DFT results

baddeleyite-type hafnium oxide, H interstitial complexed with an O vacancy defect, charge -2, spin 1/2, on the O site with 4 Hf at a mean 2.20 Å, about C1 symmetry, nucleus: Hf with 6 O at 2.06 to 2.26 Å, 3.38 Å from the atom with the most spin by HSE06 hybrid DFT -> net spin on the atom (in its Voronoi cell) 0.123 electrons, net s spin on the atom (in its PAW sphere) 0.003 electrons, net p spin on the atom (in its PAW sphere) 0.004 electrons, net d spin on the atom (in its PAW sphere) 0.072 electrons